Computed values

Formula, Space group, System, Functional, Remark, Formation energy E_f [eV]
Al5MoTi2, #123, "neutral V_Mo, relative to the pure elements, supercell of 32 atoms", TM, doubtful: it includes the strain energy of another functional's geometry, 1.01
TiKS2, #160, "neutral V_K, relative to the pure elements, supercell of 28 atoms", r2SCAN+D3(BJ), -, 0.96
Ti3HfGe2Si6, #5, "neutral V_Ge (10-fold site), relative to the pure elements, supercell of 36 atoms", DFT (PBEsol), -, 2.41
Pt5Ni3Si8, Pm, "neutral Si vacancy (site 7 of 8), 32-atom cell, from the pure elements", DFT (PBEsol), -, 1.57
NpSbTe, #129, "neutral V_Te, relative to the pure elements, supercell of 24 atoms", DFT (PBEsol), -, 3.26
LiCu3TiTe4, P-43m, "neutral Cu vacancy, 36-atom cell, from the pure elements", SCAN+rVV10, doubtful: it includes the strain energy of another functional's geometry, 0.79
HfPt6Ga, P4/mmm, "neutral Hf vacancy, 32-atom cell, from the pure elements", DFT (PBEsol), -, 5.50
CdAg2SiSeTe3, #8, "neutral Te_Se, relative to the pure elements, supercell of 32 atoms", DFT (PBEsol), -, 0.41
Ge3Si, Pmc21, "neutral Si vacancy, 32-atom cell, Ge-rich", DFT (r2SCAN), -, 2.94
La2FeIr4Ge3, P-4m2, "neutral Ir-on-La antisite, 30-atom cell, from the pure elements", DFT (PBEsol), not the ground state, 5.32
Zn2PdZr3, #123, "neutral V_Zn, relative to the pure elements, supercell of 24 atoms", r2SCAN+rVV10, -, 1.72
W2B3, #44, "neutral V_W (10-fold site), 25-site supercell, μ_B at the B-rich limit", hybrid DFT (HSE06), doubtful: it includes the strain energy of another functional's geometry, 1.59
Ga2CoFe, #123, "neutral V_Ga, relative to the pure elements, supercell of 32 atoms", PET-OMat-S (machine-learned potential), -, 2.17
IrMg4Ca, #51, "neutral Ir_Mg (site 1 of 3), relative to the pure elements, supercell of 24 atoms", DFT (r2SCAN), -, 0.43
NiBa2P, #160, "neutral V_Ba (site 2 of 2), relative to the pure elements, supercell of 28 atoms", BEEF-vdW, doubtful: it includes the strain energy of another functional's geometry, 1.61
Ba2F2BrI, #99, "neutral V_Br, relative to the pure elements, supercell of 24 atoms", r2SCAN+D3(BJ)-ATM, -, 4.72